At the DFT-LDA level, MgZrGa6 (P4/mmm) shows a D(E) averaged from about 0.4 eV below to about 0.4 eV above EF of 0.371 states/eV per atom. According to GAM, a Co2NiAg(110) slab (P4mm, #99) (film 3.7 angstroms in thickness) has a net magnetization of 1.11 Bohr magnetons per atom. At the DFT (r2SCAN) level, a two-dimensional crystal of ZrSeTe shows a CBM depth below vacuum of 4.99 eV. At the PET-OMAD-S (machine-learned potential) level, ordered BaMgAl0.75Ga0.25 (I4mm, #107) shows a transverse sound velocity vt of the polycrystalline aggregate of 1.829 km/s and a Debye temperature from elastic constants of 193.7 K. According to PBEsol+D3, K2TeI2Br2 (Fmmm, #69) has a bulk modulus B of 14 GPa. According to TASK, neutral V_Sc (site 1 of 4) in Sc4In2AlN7 (Cm, #8) (supercell of 42 atoms) (remark: doubtful: the moment doesn't fit the electron count, so bands are partly filled on this k-mesh) has a cell spin magnetic moment of 2.695 Bohr magnetons and a largest local spin magnetic moment μ_spin of 0.482 Bohr magnetons. At the DFT (r2SCAN) level, the (110) surface of WTiO4 (I41md) (7.1 Å film) shows a computed energy band gap of 0.00 eV. At the hybrid DFT (HSE06) level, a SrBiAs(001) slab (Cmcm, #63) (film 8.7 angstroms in thickness) (remark: doubtful: it includes the strain energy of another functional's geometry) shows a surface energy σ of 0.28 J/m2. According to r2SCAN+rVV10, a W4Ni3(010) slab (Cm, #8) (film 4.0 angstroms in thickness) (remark: doubtful: it includes the strain energy of another functional's geometry) has a surface energy σ of 3.09 J/m2. According to vdW-DF-cx, the (10-10) surface of Zn3S2Te (P63mc) (10.3 Å film) has a CBM depth below vacuum of 3.89 eV. At the DFT (PBEsol) level, Si substituting for Al in AuAl (I4/mcm) (1 in 16) shows a D(E) averaged from about 0.4 eV below to about 0.4 eV above EF of 0.259 states/eV per atom. At the HISS level, Sr2Pb (Pnma, #62) shows a computed min. direct gap of 0.316 eV. According to DFT-LDA, CdAt2 (R-3m) has a reciprocal of the direction-averaged inverse hole effective mass of 0.705 m₀, a Hill-averaged shear modulus GH of 9.22 GPa, a Young's modulus E in the Hill approximation of 23.94 GPa, a c11 of 44.91 GPa and a c12 of 17.00 GPa. At the DFT (r2SCAN) level, neutral Sr_Rh (site 3 of 3) in Sr2YRh4Sb3 (P-4m2, #115) (pure-element reservoirs, 30-atom supercell) shows a ΔEf of 2.95 eV. According to DFT (r2SCAN), an Y2MnGa3(10-10) slab (P6_3/mmc, #194) (film 14.3 angstroms in thickness) has an average nearest-neighbor distance of 2.815 angstrom, a film thickness (nucleus to nucleus) of 13.11 angstrom and a minimum distance between any two atoms of 2.644 angstrom. According to DFT (r2SCAN), the (100) surface of BaCoTe2O8 (C2/m) (8.5 Å film) has a surface energy σ of 0.39 J/m2. At the DFT (r2SCAN) level, a wolframite-type GaNbO4(010) slab (film 16.7 angstroms in thickness) shows a surface energy σ of 1.25 J/m2. At the hybrid DFT (HSE06) level, a Ta3Mo(101) slab (P4/nmm, #129) (film 9.4 angstroms in thickness) shows a computed energy band gap of 0.00 eV. At the HISS level, a (010) surface slab of BaMgF4 (thickness ~7 Å, Cl replacing the outermost F atoms) shows a computed min. direct gap of 4.961 eV. At the DFT (PBEsol) level, a neutral Ni vacancy (8-fold site) in Ni6AuCu2Sn3 (I4/mmm) (24-atom cell, from the pure elements) shows a ΔEf of 0.23 eV. At the DFT (PBEsol) level, Na_Ta (6-fold site) in ε-TaN (P-62m, #189) (on 1 of 18 sublattice sites) shows a D(E) averaged from about 0.4 eV below to about 0.4 eV above EF of 0.172 states/eV per atom. At the DFT (PBEsol) level, Zn3CdHg2S6 (P1) shows a vL (polycrystal) of 4.200 km/s, a transverse sound velocity vt of the polycrystalline aggregate of 2.046 km/s and a Debye temperature from elastic constants of 244.5 K. According to DFT (PBEsol), neutral He_i in CaBi2SnO6 (R3, #146) (pure-element reservoirs, 40-atom supercell) has a ΔEf of 0.81 eV. At the HISS level, Re substituting for W (site 3 of 3) in Ta6W5Al (C2/m) (1 in 10) shows a D(E) averaged from about 0.4 eV below to about 0.4 eV above EF of 0.529 states/eV per atom.